Simulation summary

With r2SCAN+rVV10, we obtain for the (010) surface of PdNiGeSi [P21/m] (6.9 Å film) a mean density of states in a window of roughly ±0.2 eV centred on E_F of 0.437 states/eV per atom. With PBEsol, we obtain for SnSiO4 [P21/c] a volume of 9.8 Å^3/atom. Calculations on MoTaN₂(101̄0) [P3̄m1] (10.0 Å film) with rev-vdW-DF2 yield a work function φ of 4.53 eV. With rSCAN, we obtain for Al₂NP(112̄0) [R3m] (6.9 Å film) an ionization potential of 5.52 eV. With PBEsol, we obtain for the Va(Ge)× defect (next to 1 Ge and 3 Sn) in Sn₂SiGe₃ [P3m1] (24-atom cell) (remark: doubtful) a mean density of states in a window of roughly ±0.4 eV centred on E_F of 0.276 states/eV per atom. Calculations on Nb4N5 [I4/m] with PET-OMat-S (machine-learned potential) yield a ΔH_f of -1.00 eV/atom. Calculations on GaIn₂P₃ [Imm2] with LDA yield an a of 4.007 Å, a lattice parameter b of 12.04 Å, a unit cell dimension c of 5.687 Å, a ρ of 4.750 g/cm3, an average nearest-neighbor distance of 2.398 Å and a shortest nearest-neighbor distance of 2.334 Å. Calculations on NbW2S4Se2 [Cm] with rev-vdW-DF2 yield a calculated VBM–CBM gap of 0.00 eV.